Computed values

* Σ3 (111)[1-10] symmetric tilt CSL boundary in CsCl-type IrAl with Ir substituted by Co, Γ = 1/0.62 atoms/nm²: DFT (PBEsol) (remark: not checked against measurements) segregation energy from a substitutional site in bulk IrAl (negative if bound) (most stable site) 0.21 eV
* S substituting for Al at the coincidence interface of IrAl(110) with O-terminated α-quartz SiO2(0001), substituting for Al 0.4 Å from the interface plane, one solute atom per 1.27 nm², matched at 10:6 surface cells, rotated by 0°, SiO2 strained by 1.4% and -0.6%: r2SCAN meta-GGA (remark: not checked against measurements; an idealized interface, with no sites tried inside the SiO2; the partner has distorted; the host has moments that may be an artifact; the solute relaxes over 1 Å off that site) segregation energy from a substitutional site in bulk IrAl (negative if bound) -2.78 eV